ordered InSe0.25S0.75 [Cm], +1% biaxial strain in the (100) plane by rVV10 (remark: without LO-TO splitting) → highest zone-center phonon frequency 278 cm⁻¹
CsRb2Na3Sb2 [R-3m] by HSE06 → calculated band gap 0.88 eV
TiWVC3 [P3m1], +1% biaxial strain in the (10-10) plane by PET-OMAD-S (machine-learned potential) → lowest optical phonon at the zone centre (negative if imaginary) 96.07 cm⁻¹
VCr3Se3S3 [P1] by MACE-MPA-0 (machine-learned potential) (remark: not the ground state) → volume 19.0 Å³ per atom